Simulation summary

C4H8N2O2Se (P-1) by evGW@r2SCAN -> computed smallest valence-to-conduction band gap at the same k-point 5.836 eV
rhombohedral LaCrO3 by HSE -> computed energy band gap 4.48 eV [experimental value: LaCrO3 (Pnma): band gap = 3.21 eV (powder)]
Ba3Sr3Zn2CdGa3 (Imm2, no. 44) by PET-OMAD-S (machine-learned potential) -> softest optical mode frequency at q = 0 (negative if unstable) 30.67 1/cm
TaV2Cr4Mo (Pmmm, no. 47) by WC -> DOS within ~0.2 eV of E_F 0.667 states/eV per atom
BaSrCaRuO6 (F-43m) by HSE (remark: not the ground state) -> computed energy band gap 0.00 eV
Hf9Ni11 (I4/m, no. 87), at 6 GPa by r2SCAN+SOC -> DOS within ~0.4 eV of E_F 0.591 states/eV per atom
Nb3InO9 (P6mm) by MVS -> DOS within ~0.4 eV of E_F 0.324 states/eV per atom
Pb3SnS4 (C2/c, no. 15), uniaxially strained by -1.5% along [001], zero transverse strain by GGA-PBEsol -> ΔE vs. the undeformed cell 1.944 meV per atom, longitudinal stress in uniaxial tension (+) or compression (−) -1.595 GPa